Simulation summary

compound, space group, functional, result
Li3Zn2SbO6, C2/m, r2SCAN shifted to the HSE06 gap, refractive index at long wavelengths 1.85; electronic permittivity 3.41; refractive index at 589 nm 1.87; birefringence at long wavelengths 0.045; birefringence at 589 nm 0.048; Abbe number 48
Ag2CoMnCl6, R3, hybrid DFT (HSE06), sizes of the largest moments within atomic spheres (Mn) 4.49 μB; sizes of the largest moments within atomic spheres (Co) 2.68 μB
Dy2Hf2Mo7O28, C2/c, DFT (r2SCAN), mean electron mass 4.20 electron masses
Ca2Pt2Al, C2/c, DFT (r2SCAN), mean Bader charge (Ca) 1.38 e; mean Bader charge (Pt) -2.07 e; mean Bader charge (Al) 1.38 e
Ba2CdTe2F2, P-4m2, r2SCAN+rVV10, volume 27.9 Å³ per atom
Nb3Pd, Cmmm, DFT (r2SCAN), elastic constant (C44) 46.6 GPa; elastic constant (C55) 72.9 GPa; elastic constant (C66) 67.1 GPa
La4Ag3Ga, P4/mmm, DFT (r2SCAN), "electrons per atom (filled shells, Ga 4s) 1.2; band centre from the Fermi level (filled shells, Ga 4s) -5.96 eV; electrons per atom (filled shells, Ga 4p) 2.0; band centre from the Fermi level (filled shells, Ga 4p) -1.43 eV"
YGaGe, I41md, DFT (r2SCAN), calculated band gap 0.00 eV
KSr2IrH8, P-3m1, DFT (r2SCAN), electron mass (in the ab plane) 1.0 m_e; electron mass (along c) 2.1 m_e
CaLaPd2In4, Amm2, DFT (r2SCAN), interband ε2 (0.5 eV) 69; interband ε2 (0.75 eV) 45; interband ε2 (1 eV) 28; interband ε2 (1.25 eV) 24; interband ε2 (1.5 eV) 23; interband ε2 (2 eV) 19
SrAg2S2, P-3m1, r2SCAN + spin-orbit coupling, valence spin splitting 0.00 meV; valence spin splitting coefficient α 0.00 eV Å; conduction spin splitting 0.00 meV; conduction spin splitting coefficient α 0.00 eV Å
In2Nb6VCl18, R-3, r2SCAN+U, mean Bader charge (In) 0.86 e; mean Bader charge (Nb) 1.39 e; mean Bader charge (V) 1.48 e; mean Bader charge (Cl) -0.64 e